Computed values

According to r²SCAN, LuTiO3 (R32) has an E<sub>f</sub> of -3.4 eV/atom.
At the r²SCAN level, Cs<sub>4</sub>BSe<sub>2</sub>I<sub>3</sub> (C2/m) shows a mean atomic volume of 53 A^3/atom.
According to GGA-PBE, DyCoB2 (Pnma) has a calculated density of 8.81 g/cc, an E<sub>compound</sub> − E<sub>competing</sub> phases of 48 meV per atom and a density of states at the Fermi energy of 0.26 per eV per atom.
According to r²SCAN, CuAu3S2 (R-3m) has an ε<sub>∞</sub> (r2SCAN) of 6.87.
According to HSE, Zr3Se2Br6 (P-3m1) has a computed band-gap energy of 0.0 eV.
According to GGA-PBE, Hf2Ru3RhSi2 (Pn-3m) has a calculated density of 11.39 g/cc, an E<sub>compound</sub> − E<sub>competing</sub> phases of 60 meV per atom, an E<sub>coh</sub> per atom of 6.73 eV/atom and a density of states at the Fermi energy of 0.55 per eV per atom.
According to r²SCAN, NiBe<sub>3</sub> (P4/mmm) has a mean atomic volume of 8 A^3/atom.
According to r²SCAN, NaCuMnTe<sub>2</sub> (P3m1) has an E<sub>f</sub> of -0.6 eV/atom.
According to r2SCANh, Mg<sub>2</sub>SnP<sub>2</sub>Te (P1) has a mean atomic volume of 27 A^3/atom.
According to PBEsol+DMFT at 600 K with a fixed double counting, SrCo<sub>2</sub>H<sub>6</sub> (P6<sub>3</sub>/mcm) has a magnetic-ion contribution to the states at the poorer edge of the DMFT gap (0 if there is no gap or a wide band sets it) of 0.0 %.
According to r²SCAN, U<sub>4</sub>BN<sub>3</sub> (R-3m) has a mean atomic volume of 15 A^3/atom.
According to HSE, LuAgOSe (Pmn2<sub>1</sub>) has a computed smallest valence-to-conduction band separation at the same k-point of 2.06 eV.